{"compound": "wurtzite aluminum nitride", "system": "gallium-vacancy pair (Ga_Al–Vac_Al), charge 0, spin 3/2, about Cs symmetry, nucleus: N with 3 Al at 1.86 to 1.88 Å, with the most spin, mean of 2 alike", "method": "DD-PBE0 on HSE06 geometries", "isotropic ¹⁴N hyperfine coupling a [MHz]": 10.3, "axial ¹⁴N hyperfine coupling b (A∥ = a + 2b) [MHz]": 10.8, "quadrupole coupling eQVzz/h of ¹⁴N [MHz]": 4.69, "net spin on the atom (in its Voronoi cell) [electrons]": 0.704}